First-principles data

In₂Po₅ (C2/m), 2D form, 2 monolayers
functional: DFT (LDA)
conduction-band effective mass: 0.15 m_0

Ga₂AlInP₂Sb₂ (P1)
functional: DFT-HSE06
remark: doubtful
conduction-band effective mass: 0.10 m_0

RhCoAs₂P₂ (Pc)
functional: WC
conduction-band effective mass: 0.57 m_0

CsCrSe2 (R-3m)
functional: DFT-PBEsol
conduction-band effective mass: 0.51 m_0

BSe (P-3m1), 2D form, 2 monolayers
functional: HSE06+D3
conduction-band effective mass: 0.34 m_0

CuC4N2H4Cl2 (C2/m)
functional: HISS
remark: doubtful
conduction-band effective mass: 1.93 m_0

SrLiP (Pnma)
functional: WC
conduction-band effective mass: 0.48 m_0

Ca4PbTe5 (I4/mmm)
functional: DFT (LDA)
conduction-band effective mass: 0.15 m_0

HgSiO3 (R-3c)
functional: TM
conduction-band effective mass: 0.26 m_0

La₂GeI₂ (P-3m1), 2D form, 1L
functional: HISS
conduction-band effective mass: 0.27 m_0

N2S3Cl2 (P21), sheet, 3 layers
functional: HSE03
conduction-band effective mass: 1.04 m_0

Mg2AgGaSe2S2 (Fmm2)
functional: DFT-r2SCAN
conduction-band effective mass: 0.21 m_0

Pb₄CaTeSe₄ (I4/m)
functional: DFT-PBEsol
conduction-band effective mass: 0.19 m_0

In₂TlRbI₂Cl₂ (P2/m)
functional: DFT-PBEsol
remark: doubtful
conduction-band effective mass: 0.43 m_0

GaAl₃Ca₂B₄O₁₄ (R3)
functional: DFT-r2SCAN
conduction-band effective mass: 0.59 m_0

Mg5HgO6 (C2/m)
functional: rev-vdW-DF2
conduction-band effective mass: 0.32 m_0